Calculated properties

We ran DFT (LDA) on the (110) InNa surface (space group No. 221) (film 16.1 angstroms in thickness) and found that its work function is 2.33 eV.
When the (100) surface of Co2HfSi2 (space group I4/mmm) (3.7 Å film) is calculated with DFT-PBE, the work function is 4.67 eV.
When the (100) GaMn2Si surface (space group No. 31) (film 7.7 angstroms in thickness) is calculated with DFT-PBE, the work function is 4.51 eV.
In experiments on RuO2 (P42/mnm), the work function is 5 eV (approximate, electrode). We ran DFT-PBEsol on the (100) rutile ruthenium oxide surface (film 11.2 angstroms in thickness) and found that its work function is 5.67 eV.
We ran DFT-PBEsol on the (100) AlAg3 surface (space group No. 139) (film 6.0 angstroms in thickness) (remark: doubtful: the k-mesh, or the interpolation on it, may be too coarse) and found that its work function is 4.34 eV.
We ran PBE+D3(BJ) on a 2D form of TiPS3 (space group No. 148) (number of layers: 2) and found that its work function is 4.24 eV.
When a 2D form of MoTaSe4 (space group No. 59) (number of layers: 2) is calculated with PBE+D3(BJ), the work function is 5.43 eV.
When a slab model of the (110) surface of PdNbY (thickness ≈ 9 Å, Ni substituted for the outermost Pd) is calculated with DFT-PBEsol, the work function is 3.25 eV.